First-principles data

gas-phase reaction Hf(N(CH3)2)3Cp + Si(OH)(NH2)3 → Hf(OSi(NH2)3)(N(CH3)2)2Cp + HN(CH3)2, second reactant: a molecular model of a silanol on nitride; surface modeled: silicon nitride by ωB97X-D3(BJ) → length of the reacting Hf–N bond in the first reactant 2.05 angstrom, first-reactant Mayer bond order for the Hf–N bond that undergoes reaction 1.04, Hirshfeld atomic charge on hafnium in reactant 1 0.63 e, R_H–O (reacting bond in reactant 2) 0.96 angstrom, Mayer's bond order for the reacting hydrogen-oxygen bond in the second-listed reactant 0.94
intermediate in the aqueous cleavage of the Hf-N bond of Hf(NH2)3-NHHf(NH2)3 (a cluster model of a nitrogen-rich nitride of Hf) by F⁻, 3 further explicit waters, etchant at 1 mol/L, a path on which the metal first binds the new group; at this point: with the bond whole and a new group other than water on the metal by B3LYP-D4/C-PCM → d(Hf–N) for the bond to the leaving group 2.352 angstrom
the gas-phase protolysis HfF4 + N2H4 → Hf(NH2NH)F3 + HF by ωB97X-D3(BJ) → distance between the newly bonded Hf and N atoms in the first product 2.03 angstrom, Mayer's bond order for the new hafnium-nitrogen bond in the first-listed product 1.26, Hirshfeld partial charge on the Hf atom of the first product 0.89 e, newly formed H–F bond distance in product 2 0.93 angstrom, second-product Mayer bond order for the newly created H–F bond 0.97
gas-phase reaction HfCpCl3 + Si(NH2)4 → Hf(NHSi(NH2)3)Cl3 + CpH, second reactant: a molecular model of an amino group; surface modeled: silicon nitride by ωB97X-D3(BJ) (remark: the new group bends back onto the metal, which a surface may not allow) → distance between the newly bonded Hf and N atoms in the first product 2.04 angstrom, Mayer's bond order for the new hafnium-nitrogen bond in the first-listed product 1.06, Hirshfeld partial charge on the Hf atom of the first product 0.63 e
gas-phase reaction Hf(CH3O)(MeCp)2(CH3) + Si(NH2)4 → Hf(MeCp)2(CH3)(NH2) + Si(NH2)3(OCH3), second reactant: a molecular model of an amino group; surface modeled: silicon nitride by ωB97X-D3(BJ) → distance between the newly bonded Hf and N atoms in the first product 2.06 angstrom, Mayer's bond order for the new hafnium-nitrogen bond in the first-listed product 1.17, Hirshfeld partial charge on the Hf atom of the first product 0.53 e, newly formed Si–O bond distance in product 2 1.65 angstrom, second-product Mayer bond order for the newly created Si–O bond 1.14, net charge on Si in the second product from Hirshfeld population analysis 0.49 e
gas-phase reaction HfCpCl3 + Si(NH2)(OSiH3)3 → Hf(NH2)CpCl2 + SiCl(OSiH3)3, second reactant: a molecular model of an amino group on oxide; surface modeled: silicon oxynitride by ωB97X-D3(BJ) → distance between the newly bonded Hf and N atoms in the first product 2.02 angstrom, Mayer's bond order for the new hafnium-nitrogen bond in the first-listed product 1.19, Hirshfeld partial charge on the Hf atom of the first product 0.59 e, newly formed Si–Cl bond distance in product 2 2.06 angstrom, second-product Mayer bond order for the newly created Si–Cl bond 1.12, Hirshfeld (stockholder) charge on the reaction-centre Si of the second product 0.57 e
second transition state in the aqueous cleavage of the Hf-N bond of Hf(NH2)3-NHHf(NH2)3 (a cluster model of a nitrogen-rich nitride of Hf) by HF, 3 further explicit waters, etchant at 1 mol/L, a path on which the metal first binds the new group; at this point: Hf-N breaks by B3LYP-D4/C-PCM → d(Hf–N) for the bond to the leaving group 3.648 angstrom, absolute value of the imaginary frequency 72 cm⁻¹
the product complex of the gas-phase reaction Hf(N(CH3)2)4 + cyclo[NHSiH2NHSiH2] → Hf(cyclo[NSiH2NHSiH2])(N(CH3)2)3 + HN(CH3)2, singlet; second reactant: a molecular model of a silazane ring of two Si; surface modeled: silicon nitride by ωB97X-D3(BJ) → d(Hf–N) for the bond broken by the reaction 2.41 angstrom, MBO(Hf–N) for the bond broken during the reaction 0.36, d(H–N) for the bond broken by the reaction 2.84 angstrom, MBO(H–N) for the bond broken during the reaction 0.00, Hf-N bond distance (bond that forms during the reaction) 2.03 angstrom, bond order (Mayer) of the Hf–N bond formed on going from reactants to products 1.12
second transition state in the aqueous cleavage of the Hf-N bond of Hf(OH)3-NH2 (a cluster model of the oxidised surface of a nitride of Hf) by HF2⁻, 3 further explicit waters, etchant at 1 mol/L, a path on which the metal first binds the new group; at this point: Hf-F forms by B3LYP-D4/C-PCM → d(Hf–N) for the bond to the leaving group 2.357 angstrom, absolute value of the imaginary frequency 79 cm⁻¹, forming Hf–F bond distance 3.146 angstrom, attack angle relative to the bond to the leaving group 85 degrees
second transition state in the aqueous cleavage of the Hf-N bond of Hf(OH)3-NHHf(OH)3 (a cluster model of the oxidised surface of a nitride of Hf) by HF2⁻, 3 further explicit waters, etchant at 1 mol/L, a path on which the metal first binds the new group; at this point: Hf-N breaks by B3LYP-D4/C-PCM → d(Hf–N) for the bond to the leaving group 3.315 angstrom, absolute value of the imaginary frequency 46 cm⁻¹
gas-phase reaction Hf(CH3O)(MeCp)2(CH3) + Si(NH2)4 → Hf(CH3O)(MeCp)2(NH2) + Si(CH3)(NH2)3, second reactant: a molecular model of an amino group; surface modeled: silicon nitride by ωB97X-D3(BJ) → distance between the newly bonded Hf and N atoms in the first product 2.07 angstrom, Mayer's bond order for the new hafnium-nitrogen bond in the first-listed product 1.13, Hirshfeld partial charge on the Hf atom of the first product 0.58 e, newly formed Si–C bond distance in product 2 1.87 angstrom, second-product Mayer bond order for the newly created Si–C bond 1.12, net charge on Si in the second product from Hirshfeld population analysis 0.45 e
gaseous Hf(NMe2)2(OiPr), name: bis(dimethylamido)(isopropoxo)hafnium by ωB97X-D3(BJ) → distance from the hafnium centre to a ligand nitrogen atom 2.041 angstrom, distance between Hf and O 1.931 angstrom, N–Hf–N angle 123 degrees, smallest N–Hf–O bond angle 117 degrees, largest nitrogen–hafnium–oxygen bond angle 120 degrees
transition state of the gas-phase reaction Hf(N(CH3)2)3Cp + SiH3NHSiH3 → Hf(N(SiH3)2)(N(CH3)2)2Cp + HN(CH3)2, singlet path; second reactant: a molecular model of an imide bridge; surface modeled: silicon nitride by ωB97X-D3(BJ) → length of the Hf-N bond being cleaved 2.23 angstrom, breaking-bond Hf-N MBO 0.64, length of the H-N bond being cleaved 1.20 angstrom, breaking-bond H-N MBO 0.51, forming Hf–N bond length 2.51 angstrom, Mayer bond order of the developing hafnium–nitrogen bond 0.36
gas-phase reaction Hf(CH3O)3Cp + SiH3NHSiH3 → Hf(N(SiH3)2)(CH3O)2Cp + CH3OH, second reactant: a molecular model of an imide bridge; surface modeled: silicon nitride by ωB97X-D3(BJ) → distance between the newly bonded Hf and N atoms in the first product 2.08 angstrom, Mayer's bond order for the new hafnium-nitrogen bond in the first-listed product 0.83, Hirshfeld partial charge on the Hf atom of the first product 0.71 e, newly formed H–O bond distance in product 2 0.96 angstrom, second-product Mayer bond order for the newly created H–O bond 0.98
first transition state in the aqueous cleavage of the Hf-N bond of Hf(OH)3-NHHf(OH)3 (a cluster model of the oxidised surface of a nitride of Hf) by H3PO4, 3 further explicit waters, etchant at 1 mol/L, a path on which the metal first binds the new group; at this point: Hf-O forms by B3LYP-D4/C-PCM → d(Hf–N) for the bond to the leaving group 2.270 angstrom, absolute value of the imaginary frequency 39 cm⁻¹, forming Hf–O bond distance 3.431 angstrom, attack angle relative to the bond to the leaving group 76 degrees
gas-phase reaction Hf(MeCp)2(CH3)2 + cyclo[NHSiH2NHSiH2] → Hf(cyclo[NSiH2NHSiH2])(MeCp)2(CH3) + CH4, second reactant: a molecular model of a silazane ring of two Si; surface modeled: silicon nitride by ωB97X-D3(BJ) → distance between the newly bonded Hf and N atoms in the first product 2.07 angstrom, Mayer's bond order for the new hafnium-nitrogen bond in the first-listed product 0.97, Hirshfeld partial charge on the Hf atom of the first product 0.56 e, newly formed H–C bond distance in product 2 1.10 angstrom, second-product Mayer bond order for the newly created H–C bond 1.00